r2SCAN with HSE06 band edges predicts that Nb_Ti in Sr2TiO(PO4)2 in Cc (remark: further charges may be stable) has an emission width at 300 K (hole capture at charge 0) of 0.69 eV.

r2SCAN with HSE06 band edges predicts that N_S in FeAsS (iron arsenic sulfide) in P2_1/c (remark: further charges may be stable) has an emission width at 300 K (hole capture at charge -1) of 0.24 eV.

r2SCAN+rVV10 with HSE06 band edges predicts that Fe_Cd in sphalerite-type cadmium telluride has an emission width at 300 K (electron capture at charge +1) of 0.21 eV.

r2SCAN with HSE06 band edges predicts that Zr_Y in Y2WO6 (yttrium oxytungstate) in P2_12_12_1 (site 4a: 0.02 0.1 0.47) (remark: further charges may be stable) has an emission width at 300 K (hole capture at charge 0) of 0.67 eV.